DFT results

NH/TiN(111) (1 ML, adsorbed at the next-layer N sites), reaction Ru(tmm)(CO)3 → Ru(tmm)(CO)2* + CO (Ru(tmm)(CO)3 = tricarbonyl(trimethylenemethane)ruthenium), 0.93 nm² cell / r²SCAN+rVV10 / Ru–C separation at the saddle point for the bond that breaks 3.26 Å / lower bound on the imaginary frequency of the transition state 60 cm^-1 / ZPE(TS) − ZPE(separated reactants) -0.08 eV